{"formula": "OH-terminated α-cristobalite SiO2(101) with 4.9 OH nm⁻² as single silanols", "case": "reaction In-O-H* + Zr(NMe2)4 → In-O-Zr(NMe2)3* + HNMe2 (next cycle's ligand exchange; following O-H* + InMe3 → O-InMe2* + CH4 and then O-InMe2* + H2O → O-InMe(OH)* + CH4 and then O-InMe(OH)* + H2O → O-In(OH)2* + CH4; the grafted In is bonded to one O and one OH of the surface), in-plane supercell area of 1.63 nm²", "xc": "transition-state theory on RPBE//r2SCAN+rVV10", "remark": "r2SCAN+rVV10 missed its lab check on barriers; a barrierless path may exist; a lower path may exist; the starting surface has a lower form", "log10 of the rate constant of crossing the barrier in s⁻¹ (from the adsorbed state, 100 °C)": 10.1, "log10 of the rate constant of crossing the barrier in s⁻¹ (from the adsorbed state, 200 °C)": 10.4, "log10 of the rate constant of crossing the barrier in s⁻¹ (from the adsorbed state, 300 °C)": 10.6, "log10 of the rate constant of crossing the barrier in s⁻¹ (from the adsorbed state, 400 °C)": 10.7}
{"formula": "hydroxylated α-Al2O3(0001) surface bearing 15.3 bridging OH per nm²", "case": "reaction O-SiH2(NEt2)* + H2O → O-SiH2(OH)* + HNEt2 (co-reactant's ligand exchange; following O-H* + SiH2(NEt2)2 → O-SiH2(NEt2)* + HNEt2; the grafted Si is bonded to one O of the surface), in-plane supercell area of 1.37 nm²", "xc": "transition-state theory on r2SCAN+rVV10", "remark": "this method missed its lab check on barriers; a higher saddle may lie on the way", "log10 of the rate constant of crossing the barrier in s⁻¹ (from the adsorbed state, 300 °C)": -3.5, "log10 of the rate constant of crossing the barrier in s⁻¹ (from the adsorbed state, 400 °C)": -1.2}
{"formula": "(0001) β-Si3N4 bearing 6.0 Si-H bonds and 6.0 NH groups per nm²", "case": "etch step (*N)2(*NH)SiH + HF(g) + H2O(g) → (*N)(*NH)SiHF + *NH + H2O(g) (HF breaking the Si-N back bond (to *N), with H2O as the proton's relay), simulation cell of 1.50 nm²", "xc": "transition-state theory on RPBE//r2SCAN+rVV10", "remark": "r2SCAN+rVV10 missed its lab check on barriers", "log10 of the rate constant of crossing the barrier in s⁻¹ (from the adsorbed state, 25 °C)": -3.7}
{"formula": "dimer-reconstructed Si(100)-(2×1) surface with each dimer atom capped by one H", "case": "etch step (*Ge)(*Si)(*SiH)SiF + HF(g) + H2O(g) → (*Ge)(*Si)SiF2 + *SiH2 + H2O(g) (HF breaking the Si-Si dimer bond, with H2O as the proton's relay; Ge in place of one of the site's Si neighbours), surface area of 1.18 nm² per cell", "xc": "transition-state theory on ωB97M-V//r2SCAN+rVV10", "remark": "r2SCAN+rVV10 missed its lab check on barriers", "log10 of the rate constant of crossing the barrier in s⁻¹ (from the adsorbed state, 25 °C)": -7.4, "log10 of the rate constant of crossing the barrier in s⁻¹ (from the adsorbed state, 600 °C)": 5.4}
{"formula": "otherwise hydrogen-covered germanium (110) surface", "case": "reaction I* + H* → HI(g) (recombinative desorption) at two bonded surface atoms (Ge-I and Sn-H), A = 1.36 nm² per surface cell", "xc": "transition-state theory on HSE06-D3(BJ)//r2SCAN+rVV10 with a ωB97M-V cluster correction", "remark": "r2SCAN+rVV10 missed its lab check on barriers; the products lie above the transition state", "log10 of the rate constant of crossing the barrier in s⁻¹ (300 °C)": -2.9, "log10 of the rate constant of crossing the barrier in s⁻¹ (400 °C)": -0.5, "log10 of the rate constant of crossing the barrier in s⁻¹ (500 °C)": 1.3}
{"formula": "hydrogen-passivated Ge(100)-2×1 surface with one hydrogen atom on each dimer atom", "case": "etch step (*Ge)2(*GeH)Ge(OCH3) + HCl(g) → (*Ge)2GeCl(OCH3) + *GeH2 (HCl breaking the Ge-Ge dimer bond), simulation cell of 1.28 nm²", "xc": "transition-state theory on rev-vdW-DF2//r2SCAN+rVV10", "remark": "r2SCAN+rVV10 missed its lab check on barriers; a proton is already shared or passed in the adsorbed state", "log10 of the rate constant of crossing the barrier in s⁻¹ (from the adsorbed state, 25 °C)": -9.3, "log10 of the rate constant of crossing the barrier in s⁻¹ (from the adsorbed state, 250 °C)": 0.5, "log10 of the rate constant of crossing the barrier in s⁻¹ (from the adsorbed state, 600 °C)": 5.7}
{"formula": "NH2/OH/NH-terminated a-Si2N2O (1.7, 3.4 and 3.4 groups/nm², respectively)", "case": "etch step (*N)(*O)2Si(OH) + H2O(g) + H2O(g) → (*O)2Si(OH)2 + *NH + H2O(g) (H2O breaking the Si-N back bond, with a second H2O as the proton's relay), reacting Si initially has nearest neighbors O at 1.62, 1.63 and 1.63 Å and N at 1.71 Å and loses its bond to the one at 1.71 Å, 1.18 nm² cell", "xc": "transition-state theory on rev-vdW-DF2//r2SCAN+rVV10", "remark": "r2SCAN+rVV10 missed its lab check on barriers; a higher saddle may lie on the way; a lower path may exist; its edge-sharing tetrahedra may be unusually reactive; one patch of a glass that a learned potential made; one site of one small amorphous model; the surface is metastable, as it has a lower form", "log10 of the rate constant of crossing the barrier in s⁻¹ (from the adsorbed state, 25 °C)": -17.3, "log10 of the rate constant of crossing the barrier in s⁻¹ (from the adsorbed state, 250 °C)": -5.1, "log10 of the rate constant of crossing the barrier in s⁻¹ (from the adsorbed state, 600 °C)": 1.3}
{"formula": "hydroxylated HfO2(001) of the monoclinic phase, with 7.6 bridging OH groups per nm²", "case": "reaction O-H* + O-Ti(OiPr)3* → (O)2Ti(OiPr)2* + iPrOH (later ligand exchange; following O-H* + Ti(OiPr)4 → O-Ti(OiPr)3* + iPrOH; the grafted Ti is bonded to two O and one OH of the surface), in-plane supercell area of 1.06 nm²", "xc": "transition-state theory on HSE06-D3(BJ)//r2SCAN+rVV10", "remark": "r2SCAN+rVV10 missed its lab check on barriers; the products lie above the transition state; this method's largest rise lies between other states", "log10 of the rate constant of crossing the barrier in s⁻¹ (100 °C)": 5.7, "log10 of the rate constant of crossing the barrier in s⁻¹ (200 °C)": 7.2, "log10 of the rate constant of crossing the barrier in s⁻¹ (300 °C)": 8.3, "log10 of the rate constant of crossing the barrier in s⁻¹ (400 °C)": 9.0}
{"formula": "bare Co(0001)", "case": "reaction TiCl3* → TiCl2* + Cl* (further dissociation; following TiCl4 → TiCl3* + Cl*; the grafted Ti is bonded to seven Co of the surface), 0.84 nm² cell", "xc": "transition-state theory on RPBE//r2SCAN+rVV10", "remark": "not checked against measurements", "log10 of the rate constant of crossing the barrier in s⁻¹ (100 °C)": 5.3, "log10 of the rate constant of crossing the barrier in s⁻¹ (200 °C)": 6.9, "log10 of the rate constant of crossing the barrier in s⁻¹ (300 °C)": 7.9, "log10 of the rate constant of crossing the barrier in s⁻¹ (400 °C)": 8.6}
{"formula": "clean InN(000-1)-2×2 with In adatoms", "case": "reaction N2H4(g) → N2H3* + H* (dissociative adsorption; N2H3 goes to the In adatom and H to the N rest atom) at an adatom and the nearest rest atom (bare In and bare N), 1.30 nm² cell", "xc": "transition-state theory on r2SCAN+rVV10", "remark": "this method missed its lab check on barriers", "log10 of the rate constant of crossing the barrier in s⁻¹ (from the adsorbed state, 400 °C)": 11.6, "log10 of the rate constant of crossing the barrier in s⁻¹ (from the adsorbed state, 550 °C)": 11.8, "log10 of the rate constant of crossing the barrier in s⁻¹ (from the adsorbed state, 700 °C)": 12.0}
{"formula": "(2×2) reconstruction of clean GaAs(111)B", "case": "reaction Ga(C2H5)3(g) → Ga(C2H5)2* + C2H5* (dissociative adsorption) at two atoms of one trimer (bare As and bare As), A = 1.66 nm² per surface cell", "xc": "transition-state theory on ωB97M-V//r2SCAN+rVV10", "remark": "r2SCAN+rVV10 missed its lab check on barriers", "log10 of the rate constant of crossing the barrier in s⁻¹ (from the adsorbed state, 400 °C)": 0.9, "log10 of the rate constant of crossing the barrier in s⁻¹ (from the adsorbed state, 550 °C)": 3.0, "log10 of the rate constant of crossing the barrier in s⁻¹ (from the adsorbed state, 700 °C)": 4.5}
{"formula": "otherwise unpassivated AlSb(110) surface", "case": "reaction H* + H* → H2(g) (recombinative desorption) at two bonded surface atoms (Al-H and Sb-H), A = 1.61 nm² per surface cell", "xc": "transition-state theory on RPBE//r2SCAN+rVV10", "remark": "r2SCAN+rVV10 missed its lab check on barriers", "log10 of the rate constant of crossing the barrier in s⁻¹ (400 °C)": 6.6, "log10 of the rate constant of crossing the barrier in s⁻¹ (550 °C)": 7.8, "log10 of the rate constant of crossing the barrier in s⁻¹ (700 °C)": 8.6}